First-principles data

CdCuI3 in P-3m1 by r2SCAN+rVV10 → calculated E_g 0.4 eV